{"compound": "TlS2O6F2", "space_group": "P-3", "method": "r2SCAN+rVV10", "volume per atom [Å3/atom]": 15}